DFT results

Li$_2$KPO$_3$S [No. 8] / r²SCAN (remark: without LO-TO splitting) / highest zone-center phonon frequency 1077 cm⁻¹
SnZnAgTi [No. 99] / PET-OMAD-S (machine-learned potential) (remark: without LO-TO splitting) / highest zone-center phonon frequency 231 cm⁻¹